Calculated properties

compound	space group	case	functional	chromium heat of solution [eV]	solution enthalpy ΔH_sol of Cr at the solid solubility limit [eV]	volume change per Cr solute atom [Å3]
TiTa3C4	No. 221	chromium dissolved at low concentration	r2SCAN	0.23	0.23	-0.9